Computed values

We ran PET-MAD-S 1.6 (machine-learned potential) on BAl₂N₃ (No. 9) ((100) biaxial strain, ε = -1%) and found that its strain-induced change in total energy is 3.277 meV atom⁻¹ and its mean in-plane stress σ∥ (positive = tensile) is -6.154 GPa.
When ordered Mg₀.₂₅Hg₀.₂₅Zn₀.₅S (No. 160) ((0001) biaxial strain, ε = +2.4%) is calculated with DFT-PBEsol, the strain-induced change in total energy is 8.564 meV atom⁻¹ and the mean in-plane stress σ∥ (positive = tensile) is 2.610 GPa.
We ran DFT-r2SCAN on GeSi₁₀C (No. 156) ((0001) biaxial strain, ε = -2%) and found that its strain-induced change in total energy is 10.97 meV atom⁻¹ and its mean in-plane stress σ∥ (positive = tensile) is -4.823 GPa.
We ran DFT-r2SCAN on β-Y₂Si₂O₇ (No. 12) (under biaxial strain of +2% in the (001) plane, other dimensions fixed) and found that its strain-induced change in total energy is 10.94 meV atom⁻¹ and its mean in-plane stress σ∥ (positive = tensile) is 6.460 GPa.